Calculations on the (0001) surface of beta-Si3N4 [P63/m] (7.3 Å film) with PBEsol (remark: doubtful: it includes the strain energy of another functional's geometry) yield a surface energy of 2.99 J/m². In the lab, Si3N4 (phase not stated) shows a mean surface energy of 1.8 J/m² (powder, clean, not oxidised).
Calculations on the (10-10) facet of intermetallic PdNi [No. 166] (5.4-Å-thick slab) with PET-OMat-S (machine-learned potential) yield a surface energy of 1.71 J/m².
With PBE, we obtain for the (11-20) facet of intermetallic RhCo [No. 166] (4.0-Å-thick slab) a surface energy of 2.23 J/m².
With PBE, we obtain for the (110) facet of B2 ScRu [No. 221] (4.5-Å-thick slab) a surface energy of 1.84 J/m².
With PET-OMat-S (machine-learned potential), we obtain for the (010) facet of yttrium rhenium aluminum antimonide Y2Re2AlSb [No. 38] (6.3-Å-thick slab) a surface energy of 1.70 J/m².
Calculations on the (10-10) facet of α-Hf (10.9-Å-thick slab) with PBE (remark: doubtful: it includes the strain energy of another functional's geometry) yield a surface energy of 1.88 J/m².
With PBEsol, we obtain for the (001) facet of intermetallic Mg2Ag [No. 139] (20.2-Å-thick slab) a surface energy of 0.79 J/m².
Calculations on the (110) facet of fcc Cu (3.8-Å-thick slab) with PBEsol yield a surface energy of 1.89 J/m². Experimentally, Cu (Fm-3m) has a mean surface energy of 1.65 J/m².
With PBE, we obtain for the (110) surface of ZrSnSe4 [Imma] (5.4 Å film) a surface energy of 0.22 J/m².
Calculations on the (110) facet of B1 BaSe (9.4-Å-thick slab) with PBE+D3 (remark: doubtful: it includes the strain energy of another functional's geometry) yield a surface energy of 0.68 J/m².
Calculations on the (11-20) surface of NbMoB4 [P6/mmm] (7.7 Å film) with PBE (remark: doubtful: it includes the strain energy of another functional's geometry) yield a surface energy of 2.33 J/m².
Calculations on the (11-20) facet of intermetallic Au3AgIn [No. 156] (9.2-Å-thick slab) with PBE+D4 (remark: doubtful: it includes the strain energy of another functional's geometry) yield a surface energy of 1.00 J/m².
With LDA, we obtain for the (100) surface of matlockite (PbFCl) [P4/nmm] (4.1 Å film) (remark: doubtful: it includes the strain energy of another functional's geometry) a surface energy of 0.34 J/m².
With optB88-vdW, we obtain for the (110) facet of zinc-blende CdO (7.3-Å-thick slab) a surface energy of 0.93 J/m². Experimentally, CdO (Fm-3m) has a mean surface energy of 0.5 J/m² (rough surface enthalpy from heat of dissolution of powder, heat of solution calorimetry).
With optB86b-vdW, we obtain for the (100) facet of orthorhombic Bi2Se3 (17.5-Å-thick slab) (remark: doubtful: it includes the strain energy of another functional's geometry) a surface energy of 0.28 J/m².
Calculations on the (010) facet of intermetallic PdAuSn8 [No. 21] (11.6-Å-thick slab) with PBEsol yield a surface energy of 0.45 J/m².
Calculations on the (110) facet of B2 AuMg [No. 221] (13.8-Å-thick slab) with PBE+D3(BJ) (remark: doubtful: it includes the strain energy of another functional's geometry) yield a surface energy of 1.36 J/m².
Calculations on the (10-10) facet of titanium niobium carbide TiNbC2 [No. 166] (5.4-Å-thick slab) with PBE yield a surface energy of 3.63 J/m².
Calculations on the (001) surface of Pt2Mo-type VNi2 [Immm] (7.5 Å film) with r²SCAN (remark: doubtful: it includes the strain energy of another functional's geometry) yield a surface energy of 2.98 J/m².
Calculations on the (11-20) facet of trigonal BaSi2 [No. 164] (4.1-Å-thick slab) with LDA (remark: doubtful: it includes the strain energy of another functional's geometry) yield a surface energy of 0.82 J/m².
With PBE, we obtain for the (010) facet of brookite TiO2 [No. 61] (4.6-Å-thick slab) a surface energy of 0.59 J/m². When TiO2 (brookite, Pbca) is measured, the mean surface energy is 1 J/m² (calorimetry).
With PBEsol, we obtain for the (110) facet of intermetallic OsRhAl2 [No. 225] (12.7-Å-thick slab) a surface energy of 2.61 J/m².
Calculations on the (110) facet of ordered Mg0.5Cd0.5Te [No. 122] (6.9-Å-thick slab) with LDA (remark: doubtful: it includes the strain energy of another functional's geometry) yield a surface energy of 0.46 J/m².
With r²SCAN, we obtain for the (100) facet of ZrGa2-type TiAl2 (5.9-Å-thick slab) a surface energy of 1.87 J/m².